[r2SCAN meta-GGA] rubidium tantalum fluoride (RbTaF₃) in Pm3̄m, (001) in-plane biaxial strain of -2.25%, no out-of-plane cell relaxation: N(E) within ~0.2 eV of EF = 1.023 states/eV per atom, strain energy = 9.851 meV per atom, average in-plane stress (tensile positive) = -4.925 GPa
[r2SCAN meta-GGA] silver gold telluride (AgAuTe₂) in P3m1: ab-plane ρ × λ = 13.26 10⁻¹⁶ Ω m², out-of-plane (c-axis) ρλ product = 17.99 10⁻¹⁶ Ω m²